| Formula | Symmetry | System | Method | Remark | Result |
|---|---|---|---|---|---|
| MgGa2SiN4 | I-42m | - | r2SCAN | - | κ$_{ph}$,a (300 K, r2SCAN BTE) 88.95 W m-1 K-1; BTE-calculated b-direction phonon thermal conductivity κ$_{ph}$ at room temperature in r2SCAN 88.95 W m-1 K-1; c-axis phonon thermal conductivity κ$_{ph}$ at room temperature (Boltzmann transport equation, r²SCAN meta-GGA) 80.95 W m-1 K-1; phonon mean free path at 50% cumulative lattice thermal conductivity at room temperature (BTE, r2SCAN) 296.9 nm; lattice contribution to the thermal conductivity at room temperature (directional average, single isotope per element, r2SCAN + BTE) 92.19 W m-1 K-1; four-phonon contribution to the total scattering rate of heat-carrying phonons at room temperature (BTE, r2SCAN) 2.0 % |
| WNi$_{9}$Ga$_{2}$ | P4/mmm, #123 | - | r2SCAN | - | G 102 GPa; modulus of elasticity 266 GPa |
| delafossite CuGaO$_{2}$ | - | - | phonons at Γ and the response to a field (r²SCAN) | - | relative permittivity ε$_{r}$ (static, AMSET input) 9.8; effective POP energy 72 meV |
| antipovite (Cu$_{5}$O$_{2}$(PO$_{4}$)$_{2}$) | - | temperature: 300, mass of: P, mass: 74.9 | Boltzmann equation in r²SCAN+U, with P's mass set to 74.9 | without scattering by spins | directionally averaged κ$_{L}$ at room temperature from the r2SCAN+U phonon BTE with one element's mass altered 1.63 W m-1 K-1; largest eigenvalue of the κ$_{l}$ tensor at room temperature (Peierls–Boltzmann equation, r2SCAN+U, mass of one species rescaled) 2.19 W m-1 K-1; smallest principal value of the lattice thermal conductivity tensor at room temperature from the Boltzmann transport equation with r²SCAN+U and a modified mass for one element 0.99 W m-1 K-1; lattice thermal conductivity anisotropy ratio κ$_{max}$/κ$_{min}$ at room temperature (BTE, r2SCAN+U, one element's mass changed) 2.20; r2SCAN+U BTE mean phonon thermal conductivity κ$_{ph}$ at room temperature with no isotope disorder and the mass of one element substituted 1.63 W m-1 K-1; a-axis phonon thermal conductivity κ$_{ph}$ at room temperature (Boltzmann transport, r2SCAN with Hubbard U, one element's mass artificially changed) 1.80 W m-1 K-1 |
| Fe$_{9}$O$_{10}$ | P$\bar{1}$, #2 | - | PBEsol+DMFT at 600 K with no U on the anions | with a gap that is probably too wide | threshold energy hν for an absorption coefficient of 5 per μm (insulator, DMFT) 3.5 eV; optical absorption coefficient α at λ = 633 nm (DMFT) 0.0 per μm; R(633 nm) from DMFT 12 %; DMFT solar absorptance of a 200 nm film 4.9 % |
| Li$_{5}$AsS$_{4}$Br$_{2}$ | Amm2, #38 | - | r²SCAN with independent particles and HSE06's gap | - | Abbe no. 19.2; polarization-dependent absorption edge shift 0.13 eV; ion-clamped dielectric constant within the independent-particle approximation (IPA) 4.12; photovoltaic efficiency limit for an absorber thickness of 500 nm 1.3 %; optical absorption coefficient α at 589 nm 0.00 per μm |
| Rb$_{2}$Te$_{3}$O$_{7}$ | P$\bar{1}$, #2 | - | r2SCAN | - | volume 19.4 Å³/atom |
| K$_{2}$CN$_{2}$(010) surface | C2/m, #12 | - | r²SCAN+rVV10 | - | E$_{surf}$ 0.34 J/m^2 |
| Cs$_{2}$Mg$_{3}$SnP$_{4}$ | Ibam, #72 | temperature: 300 | r2SCAN | - | r2SCAN Boltzmann-transport lattice thermal conductivity κ$_{l}$ along the best-conducting direction at room temperature 2.68 W m-1 K-1; lattice contribution to the thermal conductivity at room temperature (directional average, single isotope per element, r2SCAN + BTE) 2.06 W m-1 K-1; four-phonon contribution to the total scattering rate of heat-carrying phonons at room temperature (BTE, r2SCAN) 15.1 %; phonon mean free path at 50% cumulative lattice thermal conductivity at room temperature (BTE, r2SCAN) 14.2 nm; κ$_{ph}$,a (300 K, r2SCAN BTE) 2.68 W m-1 K-1; BTE-calculated b-direction phonon thermal conductivity κ$_{ph}$ at room temperature in r2SCAN 2.58 W m-1 K-1 |
| Fe$_{8}$Zn | I4/mmm, #139 | - | r2SCAN | - | calculated density 7.92 g/cm3; decomposition energy (negative if stable) 14 meV/atom; cohesive energy (E$_{coh}$) 4.30 eV per atom; total density of states (TDOS) at E$_{F}$ 0.60 per eV per atom |
| PaZrTc$_{2}$ | P2$_{1}$/m, #11 | - | r2SCAN | - | net spin moment 0.00 μB/atom |
| Cu$_{5}$Zn$_{2}$Si | I4/mmm, #139 | - | r2SCAN | - | G 42 GPa; modulus of elasticity 116 GPa |
| Nb$_{5}$Se$_{8}$ | C2/m, #12 | - | r²SCAN+rVV10 | - | enthalpy of formation -1.02 eV per atom |
| ZnAuGaS$_{3}$ | Cm, #8 | - | HSE06 | - | HSE06 conduction-band complexity factor 1; smallest principal electron effective mass (HSE06) 0.16 m_0; HSE06 electron effective mass along the heaviest direction 0.19 m_0; smallest HSE06 direct gap between the first and second conduction bands near the band edge 1.79 eV; assured n-type complexity factor calculated with the HSE06 hybrid functional 1; assured DOS mass m$_{d}$* for electrons from HSE06 0.17 m_0 |
| Hf$_{3}$ZnO | Cmcm, #63 | gap: HSE06 | Meep, on r²SCAN+rVV10 | - | mask's best-focus shift between two pitches 6.2 nm; contrast for dense lines and spaces on the mask 96.8 % |
| GeSi7O16 | P3121 | (0001) surface | r2SCAN | perhaps lowered by a distortion | E$_{surf}$ 2.40 J/m^2 |